Simulation summary

Formula	Symmetry	Case	Theory	Remark	Magnetic moment [μB per atom]
cubic Co8Ti3LiSi4	Pm-3m	-	r²SCAN	-	0.31
orthorhombic CuGeO3	Pmma	-	LDA+U	not the ground state	0.20
(100)-oriented monoclinic AlCuCo surface	P2_1/m	3.8 Å thick film	HSE06	-	0.59
(010)-oriented orthorhombic IrFeB surface	Fdd2	9.7 Å thick film	r2SCAN+rVV10	-	1.00
AgBa2Si	-	thin (11-20)-oriented layer, ~9 Å thick, indexed on the ordered crystal's axes, outermost Ag replaced by Cu	PBEsol	-	0.02
Mn5Ga6	Immm	(010) surface, 9.2 Å film	HSE06	-	1.75
orthorhombic Ag5Cu3Ti	Imm2	-	HSEsol	-	0.20
(101)-oriented tetragonal ordered CoIn0.2Al0.8 surface	P4/mmm	8.4 Å thick film	r²SCAN	-	0.42
hexagonal Mn2Te3	P6_3/mcm	-	LDA	-	1.20
RbUAuSe3	Cmcm	-	r²SCAN	-	0.33
ZnNiRh4	-	thin (100)-oriented layer, ~13 Å thick, indexed on the ordered crystal's axes, outermost Ni replaced by Fe	HSE12s	-	1.04
orthorhombic Pd5Fe	Cmmm	-	SOGGA	-	0.81